Simulation summary

film of ZnSnP2(110) on Si3Ge(112) [diamond structure (110)], lattice match 3 | r²SCAN+rVV10 (remark: not checked against measurements) | VBM of ZnSnP2 relative to Si3Ge: -0.38 eV | CBM of ZnSnP2 relative to Si3Ge: 0.46 eV
film of La2Hf2O7(110) on ThO2(110) | r²SCAN+rVV10 with HSE06 band edges | VBM of La2Hf2O7 relative to ThO2: -0.35 eV | CBM of La2Hf2O7 relative to ThO2: -0.47 eV
film of MgO(100) on ErNiSb(100) | r²SCAN+rVV10 with HSE06 band edges (remark: 4f levels left out) | VBM of MgO relative to ErNiSb: -3.79 eV | CBM of MgO relative to ErNiSb: 2.51 eV
film of hexagonal CuAlO2(10-10) on PbSe(111) | r²SCAN+rVV10 with HSE06 band edges | VBM of CuAlO2 relative to PbSe: -1.89 eV
film of Sb2Se3(101) on Ba2ZrO4(001) | r²SCAN+rVV10 with HSE06 band edges | VBM of Sb2Se3 relative to Ba2ZrO4: -0.10 eV | CBM of Sb2Se3 relative to Ba2ZrO4: -3.37 eV
film of SrAgP(0001) on RbTbSe2(0001) | r²SCAN+rVV10 with HSE06 band edges (remark: 4f levels left out) | VBM of SrAgP relative to RbTbSe2: 2.41 eV | CBM of SrAgP relative to RbTbSe2: 0.82 eV
film of InAs(110) on AlInAs2(112) [zincblende (110)], lattice match 2 | r²SCAN+rVV10 with dielectric-dependent hybrid r²SCAN band edges (remark: not checked against measurements) | VBM of InAs relative to AlInAs2: 0.28 eV | CBM of InAs relative to AlInAs2: -1.02 eV
Cmc21 BaZnF4(010) on P63/mmc BN(0001) | r²SCAN+rVV10 with HSE06 band edges | VBM of BaZnF4 relative to BN: -2.40 eV | CBM of BaZnF4 relative to BN: -0.75 eV
film of Ge(110) on BaCu4S3(011) | r²SCAN+rVV10 with HSE06 band edges | VBM of Ge relative to BaCu4S3: 0.95 eV | CBM of Ge relative to BaCu4S3: 0.76 eV
film of Ba3TiS5(001) on Si(100) | r²SCAN+rVV10 with HSE06 band edges | VBM of Ba3TiS5 relative to Si: -0.38 eV | CBM of Ba3TiS5 relative to Si: 0.71 eV
F-43m BeTe(110) on I-42d AgInS2(110) | r²SCAN+rVV10 with dielectric-dependent hybrid r²SCAN band edges (remark: not checked against measurements) | VBM of BeTe relative to AgInS2: 0.83 eV | CBM of BeTe relative to AgInS2: 1.80 eV
film of CuInSe2(103) on CuGaSe2(103), lattice match 3 | r²SCAN+rVV10 with dielectric-dependent hybrid r²SCAN band edges (remark: not checked against measurements) | VBM of CuInSe2 relative to CuGaSe2: -0.05 eV | CBM of CuInSe2 relative to CuGaSe2: -0.60 eV
film of KInTe2(100) on Ge2Sb2Te5(0001) | r²SCAN+rVV10 with HSE06 band edges | VBM of KInTe2 relative to Ge2Sb2Te5: -1.03 eV | CBM of KInTe2 relative to Ge2Sb2Te5: 0.25 eV
film of AgI(110) on HgCdTe2(100) [zincblende (110)], lattice match 4 | r²SCAN+rVV10 with dielectric-dependent hybrid r²SCAN band edges (remark: this method missed its lab check) | VBM of AgI relative to HgCdTe2: -0.62 eV | CBM of AgI relative to HgCdTe2: 1.84 eV
film of t-HfO2(101) on Hf2N2S(0001) | r²SCAN+rVV10 with HSE06 band edges | VBM of HfO2 relative to Hf2N2S: -2.15 eV | CBM of HfO2 relative to Hf2N2S: 2.41 eV
Pbcn MgTe2O5(110) on P3121 Te(10-10) | r²SCAN+rVV10 with HSE06 band edges | VBM of MgTe2O5 relative to Te: -1.17 eV | CBM of MgTe2O5 relative to Te: 1.69 eV